Calculated properties

Crystal	Space group	System	Theory	Remark	Result
orthorhombic TiMo	Cmmm	-	EAM (force field)	doubtful: it relaxed to a cell whose proportions differ from the given one's by over 8%	average volume per atom 17 A^3/atom
tetragonal Bi₂MgSnO₆	P4/mmm	-	MACE-MPA-0 (machine-learned potential)	-	average volume per atom 13 A^3/atom
orthorhombic ordered Hf₀.₇₅Ti₀.₂₅O₂	Pmm2	-	DFT-LDA	-	average volume per atom 10 A^3/atom
tetragonal TaAgCo₂	P4/mmm	same cell size and shape as TaRuCo₂	r2SCAN meta-GGA	-	magnetic moment 0.0 μB/atom